Simulation summary

With r2SCAN, we obtain for Ca2AuP [Amm2] an absorption cross section per unit volume of a small sphere in water from 400 to 700 nm of 9.2 μm²/μm³ and an absorption cross section per unit volume of a small sphere in water from 700 to 1350 nm of 4.2 μm²/μm³.
Calculations on Bi2OSe2 [Ibam, No. 72] with r2SCAN yield a calculated V(∂Eg^dir/∂V) of -1.10 eV.
Calculations on K3OCl [Pnma, No. 62] with r2SCAN+rVV10 yield a B/G ratio of 2.47, a vl of 4.21 km s⁻¹, a transverse elastic wave velocity vt of 2.16 km s⁻¹, a mean acoustic wave velocity of 2.42 km s⁻¹, a T_Debye of 243 K and a minimum lattice thermal conductivity of 0.54 W m-1 K-1.
With r2SCAN, we obtain for Y6Co2Au [Immm, No. 71] a calculated E_gap with SO coupling of 0.00 eV.
With r2SCAN, we obtain for YPt2GaGe [P4/nmm] an atomic volume of 18.4 Å3/atom.
With r2SCAN, we obtain for RbSc(SO4)2 [P-3m1, No. 164] a Sc quadrupolar coupling constant CQ (absolute value) of 0.928 MHz, a highest-frequency Sc NQR line of 0.199 MHz, a Vzz(S) of -3.47 ×10²¹ V/m², an asymmetry parameter η of the S EFG tensor of 0.00, a S quadrupolar coupling constant CQ (absolute value) of 5.82 MHz and a highest-frequency S NQR line of 2.91 MHz.
Calculations on Y6AlTe3Se2 [C2/m, No. 12] with r2SCAN+rVV10 yield an Y 4d electron count per atom (filled states) of 2.1, a mean energy of the filled yttrium 4d states measured from the Fermi level of -3.07 eV, an Al 3p electron count per atom (filled states) of 2.5, a mean energy of the filled aluminum 3p states measured from the Fermi level of -1.27 eV, a Te 5s electron count per atom (filled states) of 1.6 and a mean energy of the filled tellurium 5s states measured from the Fermi level of -12.59 eV.
With r2SCAN+rVV10, we obtain for CuSO4·H2O [P-1, No. 2] a conduction-band density-of-states effective mass of 16 m_e, a CB effective density of states at 300 K of 1.6e+21 cm⁻³, a CB1–CB2 separation within the CBM spin channel of 0.09 eV, an effective mass of holes of 21 m_e, a hole DOS effective mass of 15 m_e and an effective density of states in the valence band at 300 K of 1.4e+21 cm⁻³.
Calculations on Sc2Pd8Si [Immm] with r2SCAN yield an enthalpy of formation of -0.74 eV atom⁻¹.
With r2SCAN, we obtain for orthorhombic LaCu6 an enthalpy of formation of -0.11 eV atom⁻¹.
Calculations on ZnGaVO4 [C2/m, No. 12] with r2SCAN+U yield a separation of the two highest valence bands in the VBM spin channel of 0.00 eV.
With r2SCAN, we obtain for ScAgGaSn [Pmmm, No. 47] a mean atoms-in-molecules (AIM) charge on Sc of 1.45 e, a mean atoms-in-molecules (AIM) charge on Ag of -0.55 e, a mean atoms-in-molecules (AIM) charge on Ga of -0.41 e and a mean atoms-in-molecules (AIM) charge on Sn of -0.50 e.
Calculations on ZnO [Pbca] with r2SCAN shifted to the HSE06 gap yield a calculated absorption threshold measured from the band-gap energy of 0.03 eV, an optical absorption edge at 10 μm⁻¹ (direct transitions only) of 3.28 eV, an absorption coefficient at 589 nm from direct transitions of 0.00 per μm and a maximum theoretical PV efficiency for a 0.5-micrometer-thick absorber (direct absorption only) of 10.6 %.
With r2SCAN, we obtain for Rh4PdPt4 [I4/mmm, No. 139] an atomic volume of 14.7 Å3/atom.
Calculations on Cs3TbEr2Se6 [C2/m] with r2SCAN+rVV10 shifted to the HSE06 gap yield a refractive index in the long-wavelength limit of 2.28, an ε_inf of 5.22, a refractive index at 589 nm of 2.42, a birefringence Δn at long wavelengths of 0.066, an optical anisotropy Δn (589 nm) of 0.093 and a Vd of 11.
Calculations on ThPu2I6 [R3m, No. 160] with HSE06 yield a calculated energy band gap of 0.17 eV.